DFT results

Calculations on a Zn atom (neighbours O at 1.92, 1.95 and 2.02 Å; nearest metal In at 2.84 Å; 1.87 Å from the defect) at an O vacancy (charge +1; the missing O was bonded to 3 In and 1 Zn; nearest metals In at 1.8 Å, Zn at 1.9 Å, In at 2.5 Å, In at 2.6 Å and Ga at 3.5 Å) in InGaZnO4 with an amorphous structure with LAK on r2SCAN geometries (remark: not checked against measurements; a learned potential made the glass; the isotropic part lacks core polarization; this form is never the stable one in HSE06) yield an a_iso(⁶⁷Zn) of 102 MHz, a ⁶⁷Zn hyperfine coupling Axx (smallest-magnitude principal value) of 89.0 MHz, a principal ⁶⁷Zn hyperfine coupling constant of intermediate magnitude of 96.0 MHz and a ⁶⁷Zn hyperfine principal value (largest in magnitude) of 121 MHz.